At the LAK on r2SCAN geometries level, an In atom (bonded to 6 O; 2.89 Å from the defect) at interstitial H (charge +1; as a hydroxyl; nearest metals Zn at 2.4 Å, In at 2.7 Å, In at 2.9 Å, Zn at 2.9 Å and In at 2.9 Å) in InGaZnO4 with an amorphous structure (remark: such values missed their lab check, which had only other elements; a learned potential made the glass; includes a lasting rearrangement of the glass) shows a quadrupole coupling C_Q of ¹¹⁵In of 186 MHz.

At the LAK on r2SCAN geometries level, an In atom (bonded to 5 O; 3.46 Å from the defect) at an O vacancy (charge +2; the missing O was bonded to 2 In and 1 Zn; nearest metals In at 2.6 Å, In at 2.6 Å, Zn at 2.9 Å, Ga at 3.1 Å and In at 3.5 Å) in amorphous 3:1:1 indium-gallium-zinc oxide (remark: such values missed their lab check, which had only other elements; a learned potential made the glass; includes a lasting rearrangement of the glass) shows a quadrupole coupling C_Q of ¹¹⁵In of 211 MHz.